Calculated properties

Calculations on MnSbS2Br (010) [C2/m] (film thickness 5.7 Å) with DFT (PBEsol) yield an ionization energy of 4.57 eV. With DFT (PBE), we obtain for the V(S)⁰ defect in a sheet of WS2 (36-atom supercell) an ionization energy of 5.68 eV. With DFT (PBE), we obtain for AgInAsI (11-20) [R3m] (film thickness 8.6 Å) an ionization energy of 5.27 eV. With DFT (PBE), we obtain for Rb2S3 (100) [Cmc21] (film thickness 7.4 Å) an ionization energy of 4.42 eV. With vdW-DF-cx, we obtain for ordered In0.75Ga0.25Sb (010) [Cm] (film thickness 11.5 Å) an ionization energy of 4.47 eV. Calculations on ordered Ba0.5Ca0.5F2 (11-20) [R-3m] (film thickness 8.3 Å) with PW91 yield an ionization energy of 6.52 eV. With PBEsol+D3(BJ), we obtain for a sheet of Ge5SiAsP5 [Cm] (1-layer) (remark: doubtful) an ionization energy of 5.63 eV. With DFT (PBEsol), we obtain for YNbO4 (001) [P2/c] (film thickness 10.6 Å) an ionization energy of 7.24 eV. Calculations on a sheet of In2Ga2TeSe3 with DFT (PBEsol) (remark: doubtful) yield an ionization energy of 5.60 eV. Calculations on SrCl2 (010) [Pnnm] (film thickness 16.6 Å) with DFT (PBE) yield an ionization energy of 7.54 eV. With SCAN, we obtain for ordered SnS0.5Se0.5 (100) [Pmn21] (film thickness 8.2 Å) an ionization energy of 5.26 eV. With PBE0@PBE, we obtain for the (010) surface of Pb3SSe2 [Immm] (6.0 Å film) an ionization energy of 5.18 eV. With DFT (PBE), we obtain for AgLiS (100) [Cmcm] (film thickness 4.5 Å) an ionization energy of 5.63 eV. Calculations on Ga3Al2As2Sb3 (010) [Cm] (film thickness 8.4 Å) with DFT (PBEsol) yield an ionization energy of 4.86 eV. Calculations on a sheet of 3R-MoTe2 [R3m] (3 layers) with r2SCAN+rVV10 (remark: doubtful) yield an ionization energy of 5.05 eV. Experimentally, MoTe2 (P63/mmc) has an ionisation energy of 4.9 eV ((0001) face, photoemission). With HSE06@PBE, we obtain for a sheet of WS3 [P4/ncc] (1-layer) an ionization energy of 5.92 eV. With SCAN, we obtain for antifluorite K2PtBr6 (111) (film thickness 5.8 Å) an ionization energy of 6.58 eV. With DFT (PBEsol), we obtain for ordered Mg0.2Hg0.8Te (100) [I-4m2] (film thickness 9.2 Å) an ionization energy of 5.05 eV. With HSE06@PBE, we obtain for zinc blende Si0.5Ge0.5 (110) [F-43m] (7.8-Å-thick slab passivated with hydrogen) an ionization energy of 4.91 eV. Calculations on LiCuO2 (100) [C2/m] (film thickness 12.5 Å) with LAK yield an ionization energy of 6.43 eV. With DFT (PBEsol), we obtain for a (100) film of BaHCl (thickness: approx. 9 Å) an ionization energy of 4.80 eV. With DFT (PBE), we obtain for the (11-20) surface of KBiS2 [R-3m] (6.2 Å film) an ionization energy of 4.26 eV. Calculations on the (001) surface of Th2CeO6 [Immm] (11.7 Å film) with DFT (r2SCAN) yield an ionization energy of 4.65 eV. Calculations on a sheet of 1T-SnSSe (2-layer stack) with HSE06@PBE (remark: doubtful) yield an ionization energy of 6.83 eV. Calculations on a (0001) film of Si3N4 (thickness: approx. 7 Å) with HSE06@PBE yield an ionization energy of 6.63 eV. Calculations on MgCdZn4O6 (010) [Cm] (film thickness 10.0 Å) with DFT (PBE) yield an ionization energy of 6.35 eV. Calculations on Sn2CGe (11-20) [R3m] (film thickness 7.9 Å) with DFT (PBEsol) yield an ionization energy of 4.16 eV. Calculations on the (10-10) surface of InAlO3 [P63/mmc] (8.5 Å film) with PBE+D3 yield an ionization energy of 5.70 eV. With DFT (PBE), we obtain for In3P2Sb (100) [I-4m2] (film thickness 4.3 Å) an ionization energy of 4.77 eV. With DFT (PBE), we obtain for Sr2HfTiO6 (100) [I4/m] (film thickness 5.7 Å) an ionization energy of 5.35 eV. With DFT (PBEsol), we obtain for alpha-LiAlO2 (11-20) (film thickness 7.0 Å) an ionization energy of 5.68 eV. With HSE06@PBE, we obtain for rock salt BaTe (110) (film thickness 7.5 Å) an ionization energy of 4.07 eV. Measurements on BaTe (cubic, Fm-3m) find an ionisation energy of 4.8 eV (298 K, photoelectric threshold).